Simulation summary

| formula | space group | case | measured | functional | remark | E$_{surf}$ [J/m2] |
|---|---|---|---|---|---|---|
| ordered GeS$_{0.2}$Te$_{0.8}$ | Cm, #8 | (010) surface, 4.1 Å thick | - | DFT-PBEsol | doubtful: it includes the strain energy of another functional's geometry | 0.28 |
| bcc iron | - | (110) surface, 5.9 Å thick | Fe (Im-3m): mean surface energy = 2 J/m² (rounded value) | DFT-r2SCAN | - | 2.52 |
| TiReSi | P$\bar{6}$2m, #189 | (10$\bar{1}$0) surface, 7.8 Å thick | - | PET-OMat-S (machine-learned potential) | - | 2.62 |
| Zr$_2$Ga | I4/mcm, #140 | (101) surface, 4.2 Å thick | - | DFT-r2SCAN | doubtful: it includes the strain energy of another functional's geometry | 1.80 |
| CdSb-type zinc monoarsenide | - | (001) surface, 11.5 Å thick | - | BLYP+D3 | - | 0.89 |
| Ga$_3$Al$_2$AsSb$_4$ | Imm2, #44 | (100) surface, 6.4 Å thick | - | DFT (LDA) | doubtful: it includes the strain energy of another functional's geometry | 0.74 |
| Mn2SiGe | P21 | (100) surface, 9.1 Å film | - | PET-OMat-S (machine-learned potential) | - | 1.44 |
| Hf$_2$CSi | Imm2, #44 | (100) surface, 6.2 Å thick | - | DFT-r2SCAN | - | 1.82 |